DFT results

Within PBEsol ΔSCF on r²SCAN+rVV10 geometries, a surface Mo atom (bonded to 10 Mo, and to Br of the adsorbate; level with the adsorbate-free surface's top heavy atom; one of 6 alike) beside reacted Br2 (split into 2 × Br (on Mo)) on bare Mo(110) (coverage 0.89 per nm²) (remark: other products may be lower) is found to have a Mo 3d5/2 BE (vs. E_F, one-point calibration to experiment) of 227.71 eV and a molybdenum 3d5/2 core-electron binding energy shift (ΔCEBE) from the same level in the substrate of -0.19 eV.